First-principles data

Within DFT-r2SCAN, CuTi6Te2 (P-62m) is found to have a D(E) averaged from about 0.2 eV below to about 0.2 eV above E_F of 0.589 states/eV per atom.
the AlCoVTi(110) surface (F-43m) (6.3-Å-thick slab) was studied in DFT-r2SCAN (remark: doubtful), where its WF equals 4.38 eV.
Within r²SCAN+D3(BJ), a neutral Y-on-In antisite in a sheet of YInI6 (32-atom cell, from the pure elements) (remark: doubtful: it includes the strain energy of another functional's geometry) is found to have a formation enthalpy of -4.22 eV.
Within DFT-HSE06, a slab model of the (110) surface of CuAg2Mg (thickness ≈ 11 Å) is found to have a D(E) averaged from about 0.2 eV below to about 0.2 eV above E_F of 0.268 states/eV per atom.